DFT results

Crystal, Symmetry, Case, Method, Remark, Result
BaPt(SO4)2, C2/m, -, DFT (r2SCAN), without LO-TO splitting, highest zone-center phonon frequency 1258 cm⁻¹
Mo2TeS3, P3m1, -, r²SCAN+rVV10, without LO-TO splitting, highest zone-center phonon frequency 456 cm⁻¹
gadolinium oxide, R-3c, 300 K, DFT (r2SCAN), -, frequency below which heat is carried in 100 nm grains (50%) 74 cm-1; frequency below which heat is carried in 100 nm grains (90%) 169 cm-1
calcium chromate, I41/amd, -, DFT (r2SCAN), -, highest phonon frequency 1025 cm-1; highest longitudinal phonon frequency at gamma 1025 cm-1; mean phonon frequency 403 cm-1; Debye temperature of the mean phonon frequency 773 K; widest phonon gap 408 cm-1; zero point energy 74.9 meV/atom
BaCa2V2O8 (barium calcium vanadium oxide), R-3, -, DFT (r2SCAN), -, electron Frohlich coupling 8.22; mean longitudinal polar phonon 51 meV
ytterbium arsenate, I41/amd, 300 K, DFT (r2SCAN), -, median free path (heat carriers) 42 nm; median speed (heat carriers) 3.0 km/s; median lifetime (heat carriers) 14 ps
LiUO2(AsO4)·4H2O, P4/n, -, r²SCAN+rVV10 and r²SCAN, -, mean longitudinal polar phonon 56 meV
InHf2(PO4)3, R-3c, -, DFT (r2SCAN), -, mean phonon frequency (In) 44 cm-1; mean phonon frequency (Hf) 163 cm-1; mean phonon frequency (P) 658 cm-1; mean phonon frequency (O) 499 cm-1